{"formula": "GaN(10-10), with one OH on each top Ga and one H on each top N, after replacing 4.1 OH per nm² by Cl", "case": "0.99 nm² cell", "xc": "rev-vdW-DF2//r²SCAN+rVV10", "shift of the vacuum level from the unmodified surface (against the potential deep in the slab) [eV]": 0.89}
{"formula": "Ge(110), H-capped at every top Ge atom, with Cl in place of 4.4 H per nm²", "case": "1.36 nm² slab cell", "xc": "HSE06//r²SCAN+rVV10", "remark": "r2SCAN+rVV10 missed its lab check on level shifts", "shift of the vacuum level from the unmodified surface (against the potential deep in the slab) [eV]": 1.20}
{"formula": "AlN(0001) carrying 0.75 F per outermost Al atom, with 6.0 N/nm² each replaced by 3 F", "case": "1.00 nm² slab cell", "xc": "rev-vdW-DF2//r²SCAN+rVV10", "remark": "a rebuilt layer, which a real surface needn't reach; the polar slab has an unscreened field", "shift of the vacuum level from the unmodified surface (against the potential deep in the slab) [eV]": -0.02}
{"formula": "initially bare α-Al2O3(1-102), after replacing 4.1 O per nm² by 2 Br each", "case": "1.22 nm² cell", "xc": "rev-vdW-DF2//r²SCAN+rVV10", "remark": "a rebuilt layer, which a real surface needn't reach", "shift of the vacuum level from the unmodified surface (against the potential deep in the slab) [eV]": 1.48}
{"formula": "restructured clean β-Si3N4(0001) after a surface uptake of 2.7 HF nm⁻²", "case": "1.50 nm² slab cell", "xc": "rev-vdW-DF2//r²SCAN+rVV10", "remark": "a rebuilt layer, which a real surface needn't reach", "shift of the vacuum level from the unmodified surface (against the potential deep in the slab) [eV]": -0.45}
{"formula": "rearranged OH-terminated amorphous SiO2 after adsorption of 5.5 HF/nm²", "case": "1.45 nm² slab cell", "xc": "r²SCAN+rVV10", "remark": "a rebuilt layer, which a real surface needn't reach; one patch of a glass that a learned potential made", "shift of the vacuum level from the unmodified surface (against the potential deep in the slab) [eV]": 0.66}